{"formula": "FeMgGe", "sg": "P4/nmm", "xc": "r2SCAN", "magnetic moment per atom [μ_B/atom]": 0.8}
{"formula": "CuGeO3", "sg": "Pnma", "xc": "r2SCANh", "magnetic moment per atom [μ_B/atom]": 0.0}
{"formula": "MoZn2YO6", "sg": "Pca2_1", "xc": "r2SCAN", "remark": "the magnetic order is undecided", "magnetic moment per atom [μ_B/atom]": 0.0}
{"formula": "NiCsO2", "sg": "I-42d", "xc": "r2SCAN", "magnetic moment per atom [μ_B/atom]": 0.0}
{"formula": "Al3ScO6", "sg": "P-3m1", "xc": "r2SCAN", "magnetic moment per atom [μ_B/atom]": 0.0}
{"formula": "W2ScN5", "sg": "P-3", "xc": "r2SCAN", "remark": "the magnetic order is undecided", "magnetic moment per atom [μ_B/atom]": 0.0}
{"formula": "B2 ZnCu", "xc": "r2SCAN", "magnetic moment per atom [μ_B/atom]": 0.0}
{"formula": "Sn2InCo", "sg": "Imma", "xc": "r2SCAN", "magnetic moment per atom [μ_B/atom]": 0.0}